Computed values

As2 Cu2 Sr1 (P-3m1) / DFT-r2SCAN / volume 20.6 Å³/atom